{"formula": "reaction Hf(MeCp)(NH2)* → Hf(NH2)* + (MeCp)* on Hf/N-terminated HfN(100)", "xc": "optB88-vdW//rev-vdW-DF2", "remark": "the same calculation in rev-vdW-DF2 missed its lab check", "E_a from the adsorbed reactant [eV]": 1.83}
{"formula": "reaction Al(Me-amd)Cl* → Al(Me-amd)* + Cl* on Al/Cu-terminated θ-CuAl2(101)", "case": "Me-amd: N,N'-dimethylacetamidinate", "xc": "rev-vdW-DF2", "remark": "this method missed its lab check", "E_a from the adsorbed reactant [eV]": 0.37}
{"formula": "on Ir(100), the step Ir(cyclo-C(CH2CH2)CHCHCHCH)(a) → Ir(a) + cyclo-C(CH2CH2)CHCHCHCH(a)", "xc": "RPBE//rev-vdW-DF2", "remark": "an adsorbate's ring lies on the surface, and has nearly left its metal; the surface itself rearranges; the barrier may be far too high, as the path may not begin at the reactant's lowest pose; only an estimate, as no saddle converged", "E_a from the adsorbed reactant [eV]": 0.76}
{"formula": "elementary step Ru(acac)2(CO)2(ads) → Ru(acac)(CO)2(ads) + acac(ads) on O-precovered Ru(0001) (7.5 O/nm²)", "case": "1.59 nm² cell, acac: acetylacetonate", "xc": "r²SCAN+rVV10//rev-vdW-DF2", "remark": "the same calculation in rev-vdW-DF2 missed its lab check on clean surfaces' barriers; only an estimate, as no saddle converged", "E_a from the adsorbed reactant [eV]": 0.92}
{"formula": "CH2CH(CH2)N(a) → CH2CHCH2(a) + N(a) on the Al-terminated (100) face of NiAl", "xc": "optB88-vdW//rev-vdW-DF2", "remark": "the same calculation in rev-vdW-DF2 missed its lab check", "E_a from the adsorbed reactant [eV]": 1.08}
{"formula": "reaction Ni(CH2CHCH2)(Cp)* → Ni(cyclo[CCHCHCHCH])(CH2CHCH2)* + H* on Si-terminated NiSi2(111) precovered with 5.2 H per nm²", "case": "1.15 nm² of surface per periodic cell", "xc": "optB88-vdW//rev-vdW-DF2", "remark": "the same calculation in rev-vdW-DF2 missed its lab check on clean surfaces' barriers; DFT didn't follow the whole path", "E_a from the adsorbed reactant [eV]": 0.98, "E_TS relative to the gas-phase reactant [eV]": -0.68, "coverage-induced shift of the transition-state energy from its clean-surface value, both relative to the gas phase [eV]": 0.14}
{"formula": "dissociation of adsorbed HCOOH into adsorbed COOH and H on CO-precovered Mo(110) (7.1 CO per nm²)", "case": "1.12 nm² of surface per periodic cell", "xc": "r²SCAN+rVV10//rev-vdW-DF2", "remark": "the same calculation in rev-vdW-DF2 missed its lab check on clean surfaces' barriers; the barrier may be too high, as the path starts above the reactants' lowest state", "E_a from the adsorbed reactant [eV]": 0.56, "activation barrier for the back reaction starting from separately adsorbed products [eV]": 0.98, "coverage-induced shift of the transition-state energy from its clean-surface value, both relative to the gas phase [eV]": 0.36}
{"formula": "the reaction Si2Cl6* → SiCl2SiCl3* + Cl* on Si-terminated C54-TiSi2(111) precovered with 3.7 N(CH3)2 per nm²", "case": "1.36 nm² cell", "xc": "optB88-vdW//rev-vdW-DF2", "remark": "the same calculation in rev-vdW-DF2 missed its lab check on clean surfaces' barriers; the barrier may be too low, as DFT didn't follow the whole path", "E_a from the adsorbed reactant [eV]": 0.79, "E_TS relative to the gas-phase reactant [eV]": 0.10}
{"formula": "reaction HCOOH* → HCO* + OH* on Rh(211) precovered with 1.7 hfac per nm²", "case": "1.78 nm² cell, hfac: hexafluoroacetylacetonate", "xc": "rev-vdW-DF2", "remark": "this method missed its lab check on clean surfaces' barriers; the layer has a lower arrangement that the search missed; the search may have missed a lower arrangement of the layer", "E_a from the adsorbed reactant [eV]": 0.79, "activation barrier for the back reaction starting from separately adsorbed products [eV]": 1.27}
{"formula": "reaction CpH* → (Cp)* + H* on Al/Cu-terminated η2-CuAl(001) (axes b < c < a)", "xc": "r²SCAN+rVV10//rev-vdW-DF2", "remark": "the same calculation in rev-vdW-DF2 missed its lab check", "E_a from the adsorbed reactant [eV]": 0.97, "E_TS relative to the gas-phase reactant [eV]": -0.76}
{"formula": "formation of Ta(CH3O)4* and an adsorbed nitrogen atom from Ta(CH3O)4N* on nitrogen-terminated ε-TaN(10-11)", "xc": "r²SCAN+rVV10//rev-vdW-DF2", "remark": "the same calculation in rev-vdW-DF2 missed its lab check; the saddle has no imaginary mode on a rigid slab; the barrier may be too low, as DFT didn't follow the whole path", "E_a from the adsorbed reactant [eV]": 0.79}
{"formula": "reaction AlCpCl2* → AlCpCl* + Cl* on Al-terminated D023-ZrAl3(110)", "xc": "RPBE//rev-vdW-DF2", "E_a from the adsorbed reactant [eV]": 0.04, "E_TS relative to the gas-phase reactant [eV]": -1.03}
{"formula": "reaction HI* → H* + I* on Al-terminated γ-TiAl(110) precovered with 7.3 I per nm²", "case": "1.37 nm² of surface per periodic cell", "xc": "optB88-vdW//rev-vdW-DF2", "remark": "the same calculation in rev-vdW-DF2 missed its lab check on clean surfaces' barriers; the surface itself rearranges; the layer rearranges into a lower form than its reference; the layer has a lower arrangement that the search missed; counts from the reactant's rearranged layer; the search may have missed a lower arrangement of the layer; may include a further rebuilding of the surface", "E_a from the adsorbed reactant [eV]": 0.46}
{"formula": "CH3N(C)CHCH(O)N(CH3)CH3* → CH3N(C)CHCH(O)N(CH2)CH3* + H* on Co(0001)", "xc": "RPBE//rev-vdW-DF2", "E_a from the adsorbed reactant [eV]": 1.19}
{"formula": "decomposition of HI* to H* and I* on the (111) surface of CoSi2, Si-terminated and precovered with 7.2 I per nm²", "case": "1.12 nm² of surface per periodic cell", "xc": "r²SCAN+rVV10//rev-vdW-DF2", "remark": "the same calculation in rev-vdW-DF2 missed its lab check on clean surfaces' barriers", "E_a from the adsorbed reactant [eV]": 0.07, "activation barrier for the back reaction starting from separately adsorbed products [eV]": 0.55, "E_TS relative to the gas-phase reactant [eV]": -0.41}
{"formula": "TaI dissociation (TaI* → Ta* + I*) on TaSi2(10-12), Si terminated, at an Si precoverage of 15.7 per nm²", "case": "1.53 nm² of surface per periodic cell", "xc": "r²SCAN+rVV10//rev-vdW-DF2", "remark": "the same calculation in rev-vdW-DF2 missed its lab check on clean surfaces' barriers; the surface itself rearranges; the layer rearranges into a lower form than its reference; counts from the reactant's rearranged layer; the top may be too high, as its layer is in a higher form than the reactant's; the layer is metastable", "E_a from the adsorbed reactant [eV]": 0.98}
{"formula": "reaction Ru(acac)3* → Ru(acac)2* + acac* on Al-terminated RuAl(100) precovered with 4.3 C2H5 per nm²", "case": "1.61 nm² cell, acac: acetylacetonate", "xc": "RPBE//rev-vdW-DF2", "remark": "a lower path may have been missed; only an estimate, as no saddle converged; the reactant is unbound in this method, so this means little", "E_a from the adsorbed reactant [eV]": 1.94}
{"formula": "reaction Al(dmap)Cl* → Al(dmap)* + Cl* on Al-terminated Ni2Al3(10-11)", "case": "dmap: 1-dimethylamino-2-propoxide", "xc": "RPBE//rev-vdW-DF2", "remark": "an earlier saddle may be higher", "E_a from the adsorbed reactant [eV]": 0.45}
{"formula": "carbon-depositing step CH3C(C)NH* → CH3CNH* + C* on the (111) face of platinum", "xc": "optB88-vdW//rev-vdW-DF2", "remark": "the same calculation in rev-vdW-DF2 missed its lab check", "E_a from the adsorbed reactant [eV]": 1.05}
{"formula": "the reaction IrF6* → IrF5* + F* on Al/Ir-terminated IrAl(110) precovered with 3.9 Al per nm²", "case": "1.02 nm² cell", "xc": "rev-vdW-DF2", "remark": "this method missed its lab check on clean surfaces' barriers; an adsorbed state may be short-lived; it may split as it lands; only an estimate, as no saddle converged; the top lies below the separated reactants or products", "E_a from the adsorbed reactant [eV]": -0.05}
{"formula": "splitting of surface-bound SiFI3 into surface-bound SiI3 and one fluorine adatom on the molybdenum/silicon-terminated (110) face of tetragonal MoSi2", "xc": "r²SCAN+rVV10//rev-vdW-DF2", "remark": "the same calculation in rev-vdW-DF2 missed its lab check; the saddle has no imaginary mode on a rigid slab; it probably has a faster way to split; an earlier saddle may be higher", "E_a from the adsorbed reactant [eV]": 0.73, "E_TS relative to the gas-phase reactant [eV]": -2.29}
{"formula": "the reaction CH3NH* → CH3N* + H* on Sc/Si-terminated ScSi(010) (axes c < a < b)", "xc": "rev-vdW-DF2", "remark": "this method missed its lab check", "E_a from the adsorbed reactant [eV]": 1.56}
{"formula": "reaction Ni(iPr-dad)2* → Ni(iPr-dad)* + iPr-dad* on Ni/Si-terminated NiSi(010) (axes b < a < c)", "case": "iPr-dad: 1,4-diisopropyl-1,4-diazabutadiene", "xc": "rev-vdW-DF2", "remark": "this method missed its lab check; the surface itself rearranges; the barrier may be far too high, as the path may not begin at the reactant's lowest pose; the saddle is mainly another motion than the bond's breaking", "E_a from the adsorbed reactant [eV]": 0.67, "E_TS relative to the gas-phase reactant [eV]": -2.67}
{"formula": "SiClCH3(a) → SiCH3(a) + Cl(a) on the Si-terminated (110) face of Mo5Si3", "xc": "r²SCAN+rVV10//rev-vdW-DF2", "remark": "the same calculation in rev-vdW-DF2 missed its lab check", "E_a from the adsorbed reactant [eV]": 0.80}